| formula | symmetry | method | result |
|---|---|---|---|
| Ni$_4$AgPtFe$_2$ | P4/mmm, no. 123 | EAM (force field) | G$_{Hill}$ 46.49 GPa; Young's modulus (Voigt–Reuss–Hill average) 124.8 GPa; elastic constant C$_{11}$ 165.9 GPa; elastic constant C$_{12}$ 123.8 GPa; elastic constant C$_{13}$ 111.9 GPa; elastic constant C$_{33}$ 160.2 GPa |
| Ag2ZnSnSTe3 | Cm | PET-MAD-S 1.6+D3(BJ) (machine-learned potential) | G$_{Hill}$ 15.44 GPa; Young's modulus (Voigt–Reuss–Hill average) 41.79 GPa; isotropic Poisson ratio (VRH) 0.353; longitudinal wave speed c$_L$ in a polycrystal 3.420 km/s; isotropic aggregate V$_S$ 1.629 km/s; Debye temperature Θ$_D$ from the average sound velocity 177.4 K |
| Pt$_2$SnO$_6$ | C2/m, no. 12 | SevenNet-l3i5+D3(BJ) (machine-learned potential) | G$_{Hill}$ 34.95 GPa; Young's modulus (Voigt–Reuss–Hill average) 89.30 GPa; isotropic Poisson ratio (VRH) 0.277 |
| NiPt$_2$Ru$_3$ | C2/m, no. 12 | MACE-MPA-0 (machine-learned potential) | G$_{Hill}$ 138.3 GPa; Young's modulus (Voigt–Reuss–Hill average) 355.2 GPa; isotropic Poisson ratio (VRH) 0.285; longitudinal wave speed c$_L$ in a polycrystal 5.570 km/s; isotropic aggregate V$_S$ 3.056 km/s; Debye temperature Θ$_D$ from the average sound velocity 420.3 K |